Simulation summary

Task: estimate the r2SCAN result for K2LiPO4 (C2/m).
Answer: nearest-neighbour P–O distance 1.54 Å, nearest-neighbour Li–O distance 1.93 Å and nearest-neighbour K–O distance 2.67 Å

Task: estimate the r2SCAN result for Y8Ge5As (I-4).
Answer: nearest-neighbour Y–Ge distance 2.88 Å and nearest-neighbour Y–As distance 2.89 Å